DFT results

crystal; system; method; integrated spin density summed over all Hf sites [electrons]; integrated spin density summed over all Ni sites [electrons]; integrated spin density summed over all O sites [electrons]
monoclinic hafnia; Niᵢ, q = +1, S = 1/2, approximately Ci symmetry; hybrid DFT (HSE06); -0.03; 0.90; 0.12